r2SCAN predicts that K2Li2CeS4 (space group C2/m) has a distance to the next valence band of 0.08 eV.
r2SCAN+U predicts that Na2Mn3Cl8 (space group C2/m) has a distance to the next valence band of its spin of 0.00 eV.
HSE06 gives Rb3AgF7 (space group P4/mbm) a sizes of the largest moments within atomic spheres (Ag) of 0.39 μB and a sizes of the largest moments within atomic spheres (F) of 0.16 μB.
HSE06 predicts that W₂AlMnO₈ (space group P-1) has a sizes of the largest moments within atomic spheres (Mn) of 4.04 μB and a sizes of the largest moments within atomic spheres (W) of 0.37 μB.
HSE06 predicts that NaI₂ (space group C2/c) has a calculated band gap with spin-orbit coupling of 0.00 eV.
r2SCAN gives La3YbO4Se3 (space group Amm2) an electrons per atom (filled shells, Yb 4f) of 13.2, a band centre from the valence band top (filled shells, Yb 4f) of -1.59 eV, an electrons per atom (filled shells, O 2p) of 4.7, a band centre from the valence band top (filled shells, O 2p) of -2.82 eV, an electrons per atom (filled shells, Se 4p) of 4.4 and a band centre from the valence band top (filled shells, Se 4p) of -1.99 eV.
r2SCAN+U+rVV10 shifted to the HSE06 gap gives CoCsAsCl₆ (space group C2) an onset of direct absorption at 1 per μm of 3.73 eV, a calculated onset above band gap of 0.00 eV, an onset of direct absorption at 10 per μm of 4.76 eV, a direct absorption at 589 nm of 0.00 per μm and an efficiency of an ideal solar cell 0.5 μm thick by direct absorption of 0.4 %.
r2SCAN+rVV10 predicts that CeCaAs₂ (space group R-3m) has a band centre from the valence band top (filled shells, As 4p) of -1.26 eV.
r2SCAN+rVV10 gives NpRb₅S₆ (space group C2/m) a calculated least direct gap with spin-orbit coupling of 0.44 eV.
r2SCAN gives Zn₂ScSi₂ (space group C2/m) a wavelength (dip in reflectance) of 460 nm and a reflectance (dip in reflectance) of 50 %.
r2SCAN predicts that Pd₄W (space group R-3m) has a nearest neighbours (W–Pd) of 2.73 Å and a nearest neighbours (Pd–Pd) of 2.77 Å.
HSE06 gives FeZrTaO6 (space group P42nm) a sizes of the largest moments within atomic spheres (Fe) of 4.09 μB.
r2SCAN shifted to the HSE06 gap predicts that SrCrO4 (space group P21/c) has an onset of direct absorption at 1 per μm of 4.31 eV, a calculated onset above band gap of 0.03 eV, an onset of direct absorption at 10 per μm of 4.42 eV, a direct absorption at 589 nm of 0.00 per μm and an efficiency of an ideal solar cell 0.5 μm thick by direct absorption of 0.0 %.
r2SCAN predicts that InPd₂Si (space group Pmmn) has a quadrupole coupling size (In) of 111 MHz, a highest NQR line (In) of 18.5 MHz, a field gradient Vzz (Si) of -3.10 ×10²¹ V/m² and a field gradient's asymmetry (Si) of 0.92.
r2SCAN gives Ba3Pd2In9 (space group Immm) a bulk modulus of 43 GPa.
r2SCAN gives La2Pd4GaAl3 (space group P-4m2) a width of hyperbolic range of 0.00 eV and a mean interband ε2 from 800 to 2500 nm of 42.
r2SCAN+rVV10 shifted to the HSE06 gap gives K2PdBr2Cl2 (space group Pmm2) a refractive index at long wavelengths of 1.79, an electronic permittivity of 3.20, a refractive index at 589 nm of 1.84, a birefringence at long wavelengths of 0.242, a birefringence at 589 nm of 0.292 and an onset of direct absorption at 1 per μm of 3.58 eV.
r2SCAN predicts that Ti₃ZrSb₂P₂ (space group P3m1) has a states at the Fermi level of 0.32 per eV per atom.
r2SCAN predicts that Zn₂Cu₆Pd (space group Immm) has an interband ε2 (3 eV) of 7.0 and an interband ε2 (5 eV) of 6.5.
r2SCAN+rVV10 shifted to the HSE06 gap predicts that C₁₄H₁₀BrNO₂ (space group Cc) has a refractive index at long wavelengths of 1.79, an electronic permittivity of 3.20, a refractive index at 589 nm of 1.84, a birefringence at long wavelengths of 0.258, a birefringence at 589 nm of 0.291 and a Abbe number of 22.
r2SCAN predicts that Al₆Cu₃Sr₂ (space group P-62m) has an electrons per atom (filled shells, Cu 3d) of 9.7, a band centre from the Fermi level (filled shells, Cu 3d) of -3.35 eV, an electrons per atom (filled shells, Al 3p) of 2.4 and a band centre from the Fermi level (filled shells, Al 3p) of -2.76 eV.
r2SCAN predicts that Zr3Ni2AuZn3 (space group P-62m) has a reflectance (450 nm) of 55 %, a reflectance (550 nm) of 60 %, a reflectance (633 nm) of 61 % and a reflectance (650 nm) of 60 %.
r2SCAN+U predicts that NpLi₂K₂O₄ (space group C2/m) has an other spins edge below the valence band top of 1.80 eV and an other spins edge above the conduction band bottom of 0.37 eV.
r2SCAN predicts that LuRbP₂S₆ (space group P-1) has a nearest neighbours (P–S) of 2.00 Å, a nearest neighbours (Lu–S) of 2.72 Å and a nearest neighbours (Rb–S) of 3.22 Å.